Calculated properties

When MgCdZn2O4 in No. 8 (-3% axial strain in the [010] direction) is calculated with DFT (PBEsol), the longest Zn–neighbour distance in the first coordination sphere is 2.019 Å and the mean strain normal to the load axis is 1.071 %.

We ran DFT (PBE) on CaBrCl (calcium bromide chloride) in No. 10 and found that its mean high-frequency relative permittivity is 3.028 and its long-wavelength index of refraction (isotropic average) is 1.740.

We ran RPBE on AgGaAl in No. 166 and found that its N(E) within ~0.2 eV of EF is 0.312 states/eV per atom.

We ran HSE06@PBE on Hf2PtS4Se2 in P-3m1 and found that its theoretical minimum vertical band gap is 2.148 eV.